Computed values

Task: estimate the HSE06+D3 result for cubic ordered K0.75Na0.25H [#221].
Answer: formation energy -0.3 eV per atom

Q: What does GGA-PBEsol give for tetragonal Ca2Sn5Sb (calcium tin antimonide) [#123]?
A: The formation energy is -0.4 eV per atom.

Q: What does HSE06+D3 give for cubic Rb2AgBiCl6 (rubidium silver bismuth chloride) [#225]?
A: The formation energy is -1.5 eV per atom.

Q: What does r2SCAN+rVV10 give for orthorhombic PbSnF4 (lead tin fluoride) [#59]?
A: The formation energy is -2.5 eV per atom.

Q: What does GGA-PBEsol give for tetragonal Li3B2 (lithium boride) [#141]?
A: The formation energy is 0.1 eV per atom.

Q: What does r²SCAN give for tetragonal CuGaGe2N4 [#82]?
A: The formation energy is -0.2 eV per atom.

Task: estimate the r²SCAN result for cubic Co3PtN (cobalt platinum nitride) [#221].
Answer: formation energy 0.0 eV per atom

Q: What does r2SCAN+rVV10 give for Tl4BaI6 [P4/mnc]?
A: The formation energy is -1.0 eV per atom.

Task: estimate the r²SCAN result for cubic Sc2Rh6C (scandium rhodium carbide) [#225].
Answer: formation energy -0.7 eV per atom

Q: What does r²SCAN give for orthorhombic MoZnB (molybdenum zinc boride) [#63]?
A: The formation energy is -0.3 eV per atom.

Q: What does r2SCAN+D4 give for hexagonal ZrCl3 (zirconium chloride) [#193]?
A: The formation energy is -2.1 eV per atom.
Measurements on ZrCl3 (phase not stated) find a formation enthalpy of -171 kcal/mol (298 K).

Q: What does r²SCAN give for defect pyrochlore TlNbO3?
A: The formation energy is -2.3 eV per atom.

Q: What does rev-vdW-DF2 give for AgOCN [P21/m]?
A: The formation energy is -0.3 eV per atom.
Measurements on AgOCN (P21/m) find a formation enthalpy of -0.229 eV/atom (298.15 K).

Q: What does r2SCAN+D4 give for Bi2O2S [Pnnm]?
A: The formation energy is -1.1 eV per atom.

Q: What does r²SCAN give for monoclinic WOBr3 [#12]?
A: The formation energy is -1.1 eV per atom.
Experimentally, WOBr3 (phase not stated) has a formation enthalpy of -527 kJ/mol (single crystal).

Q: What does HSE06 give for orthorhombic SrBiO2I [#63]?
A: The formation energy is -1.9 eV per atom.